Computed values

zinc blende Al0.75Sc0.25N with Gd on 2.08% of the cation sites, stress-free, one quasi-random Al35Sc12GdN48 cell
functional: r2SCAN+rVV10
volume per cation site: 22.93 Å³

AlHMe2 adsorbed on bare RuAl(110), coverage 1.00 per nm², intact
functional: rev-vdW-DF2
remark: partly dissociated, with a bond stretched by over 18%; at best metastable, as a reacted form is lower in r2SCAN+rVV10
shortest bond from adsorbate H to surface Ru: 1.68 Å

amorphous Al2O3 with 7.2 OH per nm², C atom (bonded to 3 H and C; one of 2 alike) of intact adsorbed AlMe2(OiPr), coverage 0.90 per nm²
functional: r2SCAN ΔSCF on r2SCAN+rVV10 geometries
remark: not checked against measurements; one small patch, and a learned potential made the glass; the surface is metastable, as it has a lower form; a bond of the surface opens
core-level C 1s binding-energy shift (relative to C bonded to 3 H and C in gaseous AlMe2(OiPr)): -0.42 eV
initial-state part of the C 1s shift (relative to C bonded to 3 H and C in gaseous AlMe2(OiPr)): 0.45 eV
final-state (screening) part of the C 1s shift (relative to C bonded to 3 H and C in gaseous AlMe2(OiPr)): -0.87 eV

isolated neutral Fe–Se atom pair, lowest-energy state found, separate α and β spatial orbitals
functional: scalar-relativistic Hartree-Fock
remark: unlike r2SCAN's
net number of unpaired spins (0.9 Å apart): 0.00
net number of unpaired spins (1 Å apart): 4
net number of unpaired spins (1.1 Å apart): 4

clean (110) surface of molybdenum, surface Mo atom (bonded to 10 Mo, and to N of the adsorbate; 0.1 Å above the adsorbate-free surface's top heavy atom) beside intact adsorbed HNMe2, θ = 0.89 nm⁻²
functional: r2SCAN on r2SCAN+rVV10 geometries
Bader charge of Mo (ground state): 0.20 e
Bader charge of Mo (with the core hole, counting its charge): -0.24 e

IGZO (space group P2/m), Zn vacancy next to the H interstitial, Ga and Zn ordered in rows, charge 0, spin 1/2, about C1 symmetry, nucleus: Ga with 4 O at 1.82 to 1.88 Å, 2.69 Å from the atom with the most spin
functional: HSE
remark: this charge is never the stable one; the isotropic part lacks core polarization
principal ⁶⁹Ga hyperfine value (smallest in size): -30.9 MHz
principal ⁶⁹Ga hyperfine value (middle in size): -31.5 MHz
principal ⁶⁹Ga hyperfine value (largest in size): -31.7 MHz

ruthenium metal, vacancy-assisted diffusion of substitutional Zr on Ru sites, path: the lowest for long-range travel
functional: RPBE
remark: a rival form or path lies close; the same calculation in PBEsol missed its lab check
migration volume (positive if pressure raises the barrier): 3.1 Å³
slope of the migration barrier with tensile biaxial strain in the (001) plane: -66 meV/%
slope of the migration barrier with tensile strain under uniaxial stress along [100] (minimum over orientations): -67 meV/%
slope of the migration barrier with tensile strain under uniaxial stress along [100] (maximum over orientations): 29 meV/%

Σ9 (111)/(-1-15)[1-10] asymmetric tilt grain boundary in bcc W
functional: LAK + Landauer transport
remark: the same calculation in r2SCAN missed its lab check
specific resistance: 1.99 fΩ m²
mean electron reflection probability (incident from the (111) grain): 59.0 %
mean electron reflection probability (incident from the (-1-15) grain): 60.8 %
Landauer conductance per area: 0.3010 ×10¹⁵ S/m²

a-In–Ga–Zn–O with cation ratio In:Ga:Zn = 4:1:1, In atom (bonded to 6 O; 3.13 Å from the defect) at interstitial H (charge +1; as a hydroxyl; nearest metals In at 2.7 Å, In at 2.7 Å, In at 2.8 Å, In at 3.0 Å and In at 3.1 Å)
functional: LAK on r2SCAN geometries
remark: such values missed their lab check, which had only other elements; a learned potential made the glass; the structure isn't a minimum in HSE06; includes a lasting rearrangement of the glass
quadrupole coupling C_Q of ¹¹⁵In: 170 MHz

AuAl (space group P2_1/m), native Au interstitial, cell_angle_beta 92
functional: PBEsol + transition-state theory with r2SCAN vibrations
remark: the same calculation in r2SCAN missed its lab check on diffusion in compounds
log10 of the defect's own diffusion coefficient in cm²/s at 300 °C (along b): -6.8

Mo2CoB2 (space group Immm)
functional: GGA-PBEsol
remark: not checked against measurements
Fermi surface area summed over both spins: 28.9 Å⁻²
mean Fermi velocity: 3.77 ×10⁵ m/s
density of states at the Fermi level: 0.532 states/(eV atom)

dissociative electron ionisation of an isolated MnI molecule (products: Mn, I⁺, 2 e⁻)
functional: ωB97M-V//ωB97X-D3(BJ)
remark: not checked against measurements; includes a large, rough spin-orbit shift
thermochemical threshold energy at 0 K: 12.29 eV

C6* chain cleavage to CCCC* and C2* over Ni/Si-terminated NiSi(111), chain-C6: a chain of bare carbon atoms
functional: rev-vdW-DF2
remark: this method missed its lab check; the surface itself rearranges; the saddle has no imaginary mode on a rigid slab; the barrier may be too low, as DFT didn't follow the whole path
activation barrier from the adsorbed reactant: 1.28 eV

isolated neutral V–Mn atom pair, zero of energy at infinitely separated atoms, lowest electronic state obtained
functional: scalar-relativistic LDA
remark: not checked against measurements
interaction energy (0.2 Å apart): 10675.6 eV
interaction energy (0.25 Å apart): 6539.4 eV
interaction energy (0.3 Å apart): 4179.0 eV
interaction energy (0.35 Å apart): 2798.9 eV
interaction energy (0.4 Å apart): 1962.9 eV
interaction energy (0.45 Å apart): 1429.4 eV

Pd3TlH (space group Pm-3m), relaxed using the r2SCAN functional
functional: r2SCAN + Boltzmann transport with a constant mean free path
remark: not checked against measurements
transverse orbital magnetoresistance Δρ/ρ (averaged over three axes, with field times mean free path at 100 T nm): 1.3 %
transverse orbital magnetoresistance Δρ/ρ (averaged over three axes, with field times mean free path at 1000 T nm): 54 %
longitudinal orbital magnetoresistance Δρ/ρ (averaged over three axes, with field times mean free path at 100 T nm): 0.23 %
longitudinal orbital magnetoresistance Δρ/ρ (averaged over three axes, with field times mean free path at 1000 T nm): 5.8 %

aluminum arsenide, W interstitial
functional: HSE
distance from the W atom to its nearest neighbour, Al (charge +3): 2.68 Å
distance from the W atom to its nearest neighbour, Al (charge +2): 2.56 Å
distance from the W atom to its nearest neighbour, Al (charge +1): 2.54 Å
distance from the W atom to its nearest neighbour, Al (charge 0): 2.53 Å

TiAlN2 (space group I4_1/amd), Sn diffusion via vacancies, ordered alloy, substitutional on the N site, paired with a N vacancy
functional: optB86b-vdW on r2SCAN geometries
remark: not checked against measurements; activation energies built on it missed their lab check
migration barrier (along [010]): 3.57 eV
upper bound on the migration barrier (in all three dimensions): 3.57 eV
top of the highest hop in which the guest moves (above the lowest guest-vacancy pair): 2.13 eV

5-cation-layer unsupported (011) slab of polar Pmn2_1 HfO2, indexed on a 3.4 × 5.1 × 3.8 Å cell, with 1 × (OH⁻ added on the positive face and H⁺ added on the negative face) per 43 Å² cell, faces named by its polarization as cut
functional: r2SCAN+rVV10
remark: not checked against measurements; the film left that phase as it relaxed, and what it became depends on the search
spacing between cation layers 1 and 2 (counted from the polarization's positive face): 3.105 Å
spacing between cation layers 2 and 3 (counted from the polarization's positive face): 2.982 Å
spacing between cation layers 3 and 4 (counted from the polarization's positive face): 2.986 Å
spacing between cation layers 4 and 5 (counted from the polarization's positive face): 2.979 Å

reaction Ni(iPr-amd)2* + H* → Ni(iPr-amd)* + HiPr-amd* on Ni-terminated δ-Ni2Si(100) (axes b < a < c), HiPr-amd: N,N'-diisopropylacetamidine, iPr-amd: N,N'-diisopropylacetamidinate
functional: RPBE//rev-vdW-DF2
remark: this method puts whole depositions too far uphill
reaction energy (each species adsorbed separately): -1.98 eV

gas-phase dissociative ionization e⁻ + TaCl5(NMe3) → TaCl5 + NMe3⁺ + 2 e⁻
functional: r2SCAN-D4//ωB97X-D3(BJ)
remark: not checked against measurements
thermochemical threshold energy at 0 K: 8.45 eV

the aqueous cleavage of the Mo-O bond of MoO2(OH)-OMoO2OH (a cluster model of MoO3) by H2SO4, 3 further explicit waters, etchant at 1 mol/L, its parts already together, a path on which the metal first binds the new group
functional: ωB97M-V/SMD//B3LYP-D4
remark: this method missed its lab check; the change with temperature is unreliable; rough, as its top isn't a saddle; the metal has fewer neighbors than in many solids, so may react far more easily than its film; the metal may hold too few waters; ωB97M-V's barriers on metals are below measured ones; forms with a further bridge, which can be much lower, were left out
Gibbs energy barrier at 80 °C (largest rise from the reactants or any minimum reached first): 58.2 kJ/mol
log10 of the Eyring rate per bond in s⁻¹ (80 °C, 1 mol/L of preassociated etchant): 4.3
Gibbs energy barrier at 160 °C (largest rise from the reactants or any minimum reached first): 77.8 kJ/mol
log10 of the Eyring rate per bond in s⁻¹ (160 °C, 1 mol/L of preassociated etchant): 3.6

a-Si3N4 with 4.3 NH2/nm² and 4.3 NH/nm², MoO2Cl2 adsorbed on a full inhibitor layer of benzoic acid (bound by PhCOOH + NH2* → C7H5O2* + NH3; 4.3 per nm²), surface cell area 1.16 nm²
functional: rev-vdW-DF2//r2SCAN+rVV10
remark: not checked against measurements; one patch of a glass that a learned potential made; the slab has a lower form
molecular adsorption energy (negative if bound): -0.34 eV

TaBr3 adsorbate on TaSi2(10-12), Si-terminated
functional: rev-vdW-DF2
remark: this method missed its lab check; the surface itself rearranges
adsorption energy (negative if bound): -4.66 eV
formation energy (against Ta(s), HBr(g) and H2(g)): -4.51 eV

a-In–Ga–Zn–O with cation ratio In:Ga:Zn = 1:1:4, Ga atom (bonded to 5 O at 1.87 to 2.09 Å), quenched, defect-free, sample ID 1
functional: HSE06 on r2SCAN geometries
remark: such values missed their lab check; a learned potential made the glass
quadrupole coupling C_Q of ⁷¹Ga: 22.4 MHz

[SbF3(H2O)2] species in an aqueous medium, roughly square pyramidal, singlet
functional: ωB97M-V/SMD//B3LYP-D4 with no outer waters
intrinsic atomic orbital charge on Sb: 1.80 e
mean intrinsic atomic orbital charge per F ligand: -0.66 e
mean intrinsic atomic orbital charge per water ligand: 0.09 e
intrinsic atomic orbital charge on the most positive H: 0.425 e

the reaction 13/15 Al3Ta(s) + TaBr5(g) → 14/15 Ta2Al(s) + 5/3 AlBr3(g)
functional: rev-vdW-DF2
remark: this method missed its lab check, putting depositions too far uphill
electronic reaction energy: -0.63 eV
reaction free energy with each gas at 1 bar (200 °C): -1.28 eV
reaction free energy with each gas at 1 bar (300 °C): -1.40 eV
reaction free energy with each gas at 1 bar (400 °C): -1.52 eV

amorphous SiBCN network in which 8% of the atoms are hydrogen (simulation cell Si28B24N54C8H10), reaction B-C + H2 → B-H + H-C of one molecule with one B-C bond, local environment of one bond selected as typical: 1.55 Å long, 2 N and 1 C on the attacked B, 2 B and 2 Si on the outgoing C, whose other bonds lie at 99°, 111° and 118° to it
functional: r2SCAN on r2SCAN+rVV10 geometries
remark: barely checked against measurements; the glass is a bond-switching model; other bonds change too; this glass's gap and easiest reactions may be those of defects; probably about 0.2 eV too low, to judge by coupled cluster on molecules
transition-state energy (relative to the free gas and the empty glass): 2.16 eV
activation barrier (from the molecule's lowest state beside the bond): 2.17 eV

Mo2GaC MAX phase, relaxed using the r2SCAN functional
functional: LAK + Boltzmann transport with a constant mean free path
remark: not checked against measurements
transverse orbital magnetoresistance Δρ/ρ (averaged over three axes, with field times mean free path at 100 T nm): 0.67 %
transverse orbital magnetoresistance Δρ/ρ (averaged over three axes, with field times mean free path at 1000 T nm): 24 %
longitudinal orbital magnetoresistance Δρ/ρ (averaged over three axes, with field times mean free path at 100 T nm): 0.21 %
longitudinal orbital magnetoresistance Δρ/ρ (averaged over three axes, with field times mean free path at 1000 T nm): 5.2 %

2,2,6,6-tetramethyl-3,5-heptanedione (enol) adsorbed on Si(100)-(2×1), with one OH and one H on each dimer, and every OH on the same side of the row, non-dissociative adsorption, θ = 0.42 nm⁻²
functional: ωB97M-V//r2SCAN+rVV10
remark: not checked against measurements
adsorption energy (negative if bound): -0.90 eV

hcp magnesium metal (space group P6_3/mmc), relaxed using the r2SCAN functional
functional: PBEsol + Boltzmann transport with a constant mean free path
remark: the same calculation in r2SCAN missed its lab check
apparent carrier density from the size of the mean Hall coefficient at 295 K: 19.3 ×10²² cm⁻³
Hall mobility at 295 K per nm of mean free path: 0.343 cm²/(V s)

CH2CCCHCHC(ads) → CHCCCHCHC(ads) + H(ads) on the Ir(211) surface
functional: rev-vdW-DF2
C-H distance in the transition state (breaking bond): 1.46 Å
magnitude of the transition state's imaginary frequency (rigid slab): 765 cm-1
net Bader charge on the adsorbate in the transition state: -0.76 e
zero-point correction to the forward barrier: -0.14 eV

gaseous CoEt(CO)3⁺, doublet, cation of: tricarbonyl(ethyl)cobalt
functional: ωB97X-D3(BJ)
shortest Co-C distance (center to ligand): 1.861 Å
longest Co-C distance (center to ligand): 1.989 Å
smallest C-Co-C angle: 90 degrees
largest C-Co-C angle: 161 degrees